Computed values

tetragonal Al$_3$PAs$_2$ (space group I-4m2) was studied in PBEsol, where its calculated minimum vertical band gap equals 1.702 eV. Rb2HgGeSe4 (space group I-42m) (-1.5% biaxial strain in the (100) plane) was studied in PBEsol, where its static dielectric constant κ equals 10.2. trigonal KScSSe (space group P3m1) was studied in PET-OMat-S (machine-learned potential), where its formation energy equals -1.58 eV atom⁻¹. hexagonal MnSi$_2$ (space group P6$_4$22) was studied in r²SCAN, where its lowest optical phonon frequency at Γ (imaginary shown as negative) equals 86.21 1/cm. Within BLYP, SrIr2O6 (space group P-31m) (+3.6% shear strain between [11-20] and [1-100]) is found to have a near-Fermi-level density of states (DOS, window half-width ≈ 0.2 eV) of 0.872 states/eV per atom, an electron spin polarization in an energy window around E$_F$ of 1.97 % and a max. atomic spin moment m$_s$ of 0.163 μ_B. tetragonal CdAs$_2$ (space group P4$_3$2$_1$2) was studied in PBEsol (remark: doubtful: the k-mesh, or the interpolation on it, may be too coarse), where its direction-averaged optical dielectric constant equals 12.94. In the lab, CdAs2 (I4122) shows an electronic permittivity of 10 (high-frequency reflectivity). Within r²SCAN, monoclinic BaHfSb$_2$O$_8$ (space group C2/m) is found to have a CBM effective mass of 0.48 m₀. AlB2-type ZrB2 (space group P6/mmm) was studied in r²SCAN, where its calculated VBM–CBM gap equals 0.00 eV. hexagonal WAs$_2$ (space group P-6m2) was studied in MACE-MPA-0 (machine-learned potential), where its V/N equals 18.9 Å3/atom. Within HSE06, TiZrB4 (space group P6/mmm) (remark: doubtful: it includes the strain energy of another functional's geometry) is found to have a formation energy of -1.11 eV atom⁻¹. orthorhombic SnGeSi$_4$ (space group Imm2) (2 GPa) was studied in LDA, where its V/N equals 21.7 Å3/atom. Within r²SCAN+rVV10, monoclinic NiGa$_2$S$_4$ (space group C2/m) is found to have a V/N of 19.4 Å3/atom. orthorhombic Mg$_2$CdHgS$_2$Se$_2$ (space group Pmm2) was studied in mBEEF, where its formation energy equals -0.98 eV atom⁻¹. MgZn8 (space group I4/mmm) was studied in PBEsol, where its V/N equals 14.7 Å3/atom. orthorhombic YCuSSe (space group Cmm2) was studied in PBEsol, where its lowest optical phonon frequency at Γ (imaginary shown as negative) equals 41.42 1/cm. Within PBEsol, monoclinic MgHg$_3$S$_2$Te$_2$ (space group Pm) (remark: without LO-TO splitting) is found to have a highest-frequency Γ mode without LO–TO splitting of 342 1/cm. Within GFN1-xTB (tight binding), monoclinic Al$_4$NP$_3$ (space group Cm) is found to have a G$_H$ of 36.47 GPa, a Hill-averaged Young's modulus of 93.70 GPa, a maximum zone-centre phonon frequency ω$_{max}$ of the modelled cell of 452.9 1/cm, an isotropic Poisson ratio (VRH) of 0.284, an estimated Vickers hardness (empirical correlation) of 5.508 GPa and a polycrystalline longitudinal sound velocity of 7.213 km/s. Within SCAN, In2GaP3 (space group I-4m2) (-0.75% biaxial strain in the (001) plane) is found to have a calculated VBM–CBM gap of 1.16 eV. Within LDA, LiIrSe2 (space group R-3m, no. 166) ((11-20)-plane biaxial strain: -3%) is found to have a V/N of 16.9 Å3/atom. Within r²SCAN, tetragonal RhIn$_2$ (space group I4/mcm) (remark: doubtful: the cell's symmetry or starting geometry may have kept it from a lower structure) is found to have a near-Fermi-level density of states (DOS, window half-width ≈ 0.4 eV) of 0.473 states/eV per atom. Within PBEsol, MgCd3S4 (space group Pmm2) is found to have a calculated minimum vertical band gap of 1.467 eV. Within LDA, hexagonal ZrSSe (space group P6$_3$mc) is found to have a formation energy of -1.53 eV atom⁻¹. Within r²SCAN, rhombohedral Y$_6$NbSe$_{12}$ (space group R-3) is found to have a crystallographic density D$_x$ of 5.131 g/cm^3, an avg. NN distance r$_{NN}$ of 2.715 Å, a cell length a of 12.27 Å, a c lattice constant of 11.71 Å and a mean first-shell distance ⟨R⟩ for the Se site of 2.823 Å. tetragonal ordered GaP$_{0.4}$As$_{0.6}$ (space group I-4m2) was studied in GFN1-xTB (tight binding), where its lowest optical phonon frequency at Γ (imaginary shown as negative) equals 53.28 1/cm. Within r²SCAN+SOC, tetragonal ZrTaRu (space group I4mm) is found to have a calculated VBM–CBM gap of 0.00 eV. Within HSE06, cubic Sc$_3$SiC (space group Pm-3m) is found to have a formation energy of -0.80 eV atom⁻¹. Within PBEsol, Ba3CaS4 (space group Cmmm) (remark: doubtful) is found to have a direction-averaged hole mass m$_h$ (harmonic mean) of 0.528 m₀. K2SnHfTeSe3 (space group Pm) was studied in PBEsol, where its isotropic aggregate V$_S$ equals 1.977 km/s and its θ$_D$ from the mean sound velocity equals 212.5 K. Within M11, 3R-MoSe2 (space group R3m) (-2% uniaxial strain along [11-20]) is found to have a calculated minimum vertical band gap of 6.164 eV. Experimentally, unstrained MoSe2 (2H, P63/mmc) has a smallest direct gap of 1.6 eV. Within MACE-MPA-0 (machine-learned potential), monoclinic Ga$_6$P$_3$SbAs$_2$ (space group Cm) (remark: without LO-TO splitting) is found to have a highest-frequency Γ mode without LO–TO splitting of 342 1/cm. triclinic NiO$_2$F$_2$ (space group P-1) (+2.4% [010] uniaxial strain) was studied in r²SCAN+rVV10, where its b lattice parameter equals 5.001 Å, its c lattice constant equals 5.274 Å, its crystallographic density D$_x$ equals 3.928 g/cm^3, its avg. NN distance r$_{NN}$ equals 1.606 Å, its shortest F–neighbor distance in the first coordination shell equals 1.825 Å and its longest F bond length in the first coordination shell equals 1.955 Å. tetragonal NiCoGa$_2$ (space group P4/mmm) was studied in HSE06 (remark: without LO-TO splitting), where its highest-frequency Γ mode without LO–TO splitting equals 241 1/cm.